First-principles data

[PET-MAD-S 1.6 (machine-learned potential)] TlNaI2 [No. 160]: polycrystalline shear modulus in the Voigt-Reuss-Hill approximation = 6.24 GPa, Hill Young's modulus E_H = 16.51 GPa, c11 = 21.76 GPa, c12 = 9.51 GPa, c13 = 11.02 GPa, c33 = 37.01 GPa
[PET-MAD-S 1.6+D3(BJ) (machine-learned potential)] cesium pentafluoroaluminate (Cs2AlF5) [No. 123]: polycrystalline shear modulus in the Voigt-Reuss-Hill approximation = 18.10 GPa, Hill Young's modulus E_H = 45.82 GPa, c11 = 56.94 GPa, c12 = 6.74 GPa, c13 = 23.78 GPa, c33 = 86.55 GPa